DFT results

* TaGe2 (P6222), (10-11) surface: DFT-r2SCAN E_surf 1.44 J/m2